First-principles data

| formula | symmetry | functional | result |
|---|---|---|---|
| Sc6Ni5Sn | No. 65 | r2SCAN | ρλ figure of merit along the worst transport axis 13.2 ×10⁻¹⁶ Ω m² |
| FrFe2Cl8 | C2/m | r2SCAN+U+rVV10 | net magnetization 0.00 Bohr magnetons per atom |
| Ti(HPO3)2 | No. 147 | r2SCAN+U+rVV10 | number of electrons in occupied 3d states per Ti atom 1.9; mean energy of the filled titanium 3d states measured from the valence band edge -3.60 eV; number of electrons in occupied 1s states per H atom 1.0; mean energy of the filled hydrogen 1s states measured from the valence band edge -3.58 eV; number of electrons in occupied 3p states per P atom 1.4; mean energy of the filled phosphorus 3p states measured from the valence band edge -4.98 eV |
| La2Ni4InGa3 | No. 115 | r2SCAN | E_form -0.52 eV per atom |